First-principles data

Compound	Case	Theory	Remark	Result
aqueous-phase association [B(OH)<sub>3</sub>] + H<sub>3</sub>PO<sub>4</sub> ⇌ [B(H<sub>2</sub>PO<sub>4</sub>)(OH)<sub>2</sub>(H<sub>2</sub>O)]	ligand, in any protonation state: phosphate	ωB97M-V/SMD//B3LYP-D4 with 12 explicit outer waters	not checked against measurements, and ωB97M-V/SMD's mean absolute error on binding constants is 1.8 log units	log10 of the equilibrium constant at 25 °C -1.2; standard Gibbs energy of reaction at 25 °C 6.6 kJ/mol
amorphous InGaZnO4	O atom (bonded to 1 In, 1 Ga and 1 Zn; to 1 In, 1 Ga and 2 Zn without the defect; 3.82 Å from the defect) at interstitial H (charge +1; as a hydroxyl; nearest metals Zn at 2.3 Å, Zn at 2.5 Å, In at 2.5 Å, In at 2.6 Å and In at 2.8 Å)	DFT (r2SCAN)	such values missed their lab check; a learned potential made the glass	quadrupole coupling C_Q of ¹⁷O 4.58 MHz; field-gradient asymmetry η 0.72